First-principles data

the reaction AlH3(N(CH3)3)* → AlH3* + N(CH3)3* on Mo(110) precovered with 10.7 F per nm², 1.12 nm² cell / harmonic transition-state theory on r²SCAN+rVV10//rev-vdW-DF2 (remark: the same calculation in rev-vdW-DF2 missed its lab check on clean surfaces' barriers; the layer has a lower arrangement that the search missed; the barrier may be too high, as the path starts above the reactants' lowest state; the layer rearranges into a higher form than its reference, and a lower one may exist; only an estimate, as no saddle converged; may be too fast, as any rise to the separated fragments isn't counted) / log10 of the reactive sticking coefficient at 300 °C, neglecting site blocking by the layer: 0.0
reaction Ru(acac)2(CO)2* → Ru(acac)(CO)2* + acac* on Ru(0001) precovered with 7.5 H per nm², 1.59 nm² cell, acac: acetylacetonate / harmonic transition-state theory on optB88-vdW//rev-vdW-DF2 (remark: the same calculation in rev-vdW-DF2 missed its lab check on clean surfaces' barriers; any barrier to entering the layer is left out; the saddle is mainly another motion than the bond's breaking; may be too fast, as any rise to the separated fragments isn't counted) / log10 of the reactive sticking coefficient at 300 °C, neglecting site blocking by the layer: 0.0
reaction Rh(C2H4)2(acac)* → Rh(CH3C(O)CHC(CH2)O)(C2H4)2* + H* on Rh(111) precovered with 23.5 B per nm², 1.57 nm² cell, acac: acetylacetonate / harmonic transition-state theory on optB88-vdW//rev-vdW-DF2 (remark: the same calculation in rev-vdW-DF2 missed its lab check on clean surfaces' barriers; the layer has a lower arrangement that the search missed; the search may have missed a lower arrangement of the layer) / log10 of the reactive sticking coefficient at 300 °C: -0.2
the reaction CH3OH* → CH3* + OH* on Ir(111) precovered with 13.6 F per nm², 1.03 nm² cell / harmonic transition-state theory on RPBE//rev-vdW-DF2 (remark: any barrier to entering the layer is left out; only an estimate, as no saddle converged) / log10 of the reactive sticking coefficient at 300 °C, neglecting site blocking by the layer: -10.8